At the r2SCAN + T-matrix and Boltzmann transport level, Mn on Si's site in zinc-blende GeSi (F-43m) (ordered model, neutral, 3 unpaired electrons, 1e20 defects/cm³) (remark: this method missed its lab check; leaves out scattering by the defect's spin or reorientation; rough, as its electronic state depends on the k-points; the real, disordered material conducts heat much less well; sensitive to a small gap between the defect's levels) shows a mode-averaged phonon-defect scattering rate at ν = 0.5 THz of 0.19 ns⁻¹, a mode-averaged phonon-defect scattering rate at ν = 1 THz of 4.7 ns⁻¹, a mode-averaged phonon-defect scattering rate at ν = 1.5 THz of 74 ns⁻¹, a mode-averaged phonon-defect scattering rate at ν = 2 THz of 250 ns⁻¹, a mode-averaged phonon-defect scattering rate at ν = 3 THz of 110 ns⁻¹ and a mode-averaged phonon-defect scattering rate at ν = 4 THz of 90 ns⁻¹.

According to rev-vdW-DF2, the HCHO adsorbate on the silicon-terminated (111) face of CoSi2 already covered by 16.1 additional silicon atoms per square nanometer (1.12 nm² cell) (remark: this method missed its lab check on clean surfaces) has an energy of adsorption (negative = exothermic) of -1.48 eV and an E_ads − E_ads(clean surface), positive if weaker of -0.25 eV.

According to optB88-vdW//rev-vdW-DF2, a (110) slab of orthorhombic nickel monosilicide (Pnma) (outer planes as cut: Ni2/Si/Si/Ni at depths of 0.0/0.5/0.9/1.4 Å, axes: 5.2 × 3.4 × 5.6 Å) (remark: not checked against measurements) has a work function φ of 4.75 eV. Measurements on NiSi (Pnma) find a work function of 4.7 eV.

At the ωB97M-V/SMD//B3LYP-D4 with 12 explicit outer waters level, the aqueous equilibrium [In(C2H7NO)(H2O)4]³⁺ ⇌ [In(C2H7NO)(OH)(H2O)3]²⁺ + H⁺ (ligand, in any protonation state: ethanolamine) (remark: this method missed its lab check; the method's mean absolute error on like measurements is 1.6 log units; a structure keeps a stray imaginary mode; a species may have a lower form) shows a pKa (25 °C) of 2.8 and a ΔG°_rxn(25 °C) of 15.8 kJ mol⁻¹.

At the optB88-vdW//r2SCAN+rVV10 level, the reaction O-H* + HfCp(NMe2)3 → O-Hf(C5H5)(NMe2)2* + HNMe2 (HfCp(NMe2)3 = (cyclopentadienyl)tris(dimethylamido)hafnium) at a full inhibitor layer of HCOOH (bound by HCOOH + OH* → CHO2* + H2O; 6.7 per nm²), less one molecule per cell, on amorphous HfO2 with 6.7 OH per nm² (1.19 nm² cell) (remark: not checked against measurements; a surface atom is drawn up, over an unknown barrier; one patch of a glass that a learned potential made; other bonds change too) shows a ΔE_rxn (separated reactants → adsorbed products) of -1.10 eV and a reaction energy from the separated reactants to the separated products of -0.68 eV.

At the DFT-r2SCAN level, an O atom (bonded to 1 In, 1 Ga and 2 Zn; to 2 In and 2 Zn without the defect; 3.49 Å from the defect) at an O vacancy (charge 0; the missing O was bonded to 1 In, 1 Ga and 2 Zn; nearest metals Ga at 1.5 Å, Zn at 1.8 Å, In at 2.3 Å, Zn at 2.6 Å and Ga at 3.4 Å) in amorphous InGaZnO4 generated with a cooling rate of 270 K/ps (remark: such values missed their lab check; a learned potential made the glass; the structure isn't a minimum in HSE06; includes a lasting rearrangement of the glass; the sign means little, as η is near 1) shows a nuclear quadrupole coupling constant C_Q of ¹⁷O of 1.77 MHz and a quadrupolar asymmetry of 0.95.

At the RPBE//rev-vdW-DF2 level, the reaction SiH3Br* → SiH2Br* + H* on Si-terminated TaSi2(10-12) (remark: it probably has a faster way to split; the reactant is unbound in this method, so this means little) shows an activation energy (Ea) relative to the adsorbed reactant state of 0.85 eV.

According to a collision-limit estimate on ωB97M(2)//PBE0-D3(BJ), the gas-phase reaction Hf(NMe2)3(OiPr) → Hf(NMe2)3 + OiPr (remark: not checked against measurements) has a log10 k∞ (s⁻¹), upper bound, 200 °C of -38.2, a log10 k∞ (s⁻¹), upper bound, 300 °C of -28.1 and a log10 k∞ (s⁻¹), upper bound, 400 °C of -21.1.